Simulation summary

Zr₄Al (I4/m); MACE-MPA-0 (machine-learned potential); bulk modulus K: 102 GPa
Pt4TiPd3Si2Ge2 (I4mm); PET-OMat-S (machine-learned potential); bulk modulus K: 156 GPa
ordered Cs₀.₅Rb₁.₅CdSn (Pm); PET-MAD-S 1.6 (machine-learned potential); bulk modulus K: 12 GPa
Zr₃InB (Pm3̄m); PBEsol; bulk modulus K: 122 GPa
Ca₂Pt₂Ge (Fdd2); PBEsol; bulk modulus K: 79 GPa
ordered In₀.₂₅Al₀.₇₅As₀.₇₅Sb₀.₂₅ (R3m); PET-OMAD-S (machine-learned potential); bulk modulus K: 58 GPa
Co6Ge2Si (P-62m); PET-OMat-S (machine-learned potential); bulk modulus K: 178 GPa
Ta₃Mo₃C₄N₂ (P2); PET-OMAD-S (machine-learned potential); bulk modulus K: 319 GPa
Hf2MoO6 (C2/m); PBEsol; bulk modulus K: 239 GPa
In₂Ga₂ZnCuO₈ (Pm); SevenNet-l3i5 (machine-learned potential); bulk modulus K: 145 GPa
PtCu₂Al (I4̄m2); PBEsol; bulk modulus K: 187 GPa
Co₂Ni₃ (R3̄m); PET-OMat-S (machine-learned potential); bulk modulus K: 193 GPa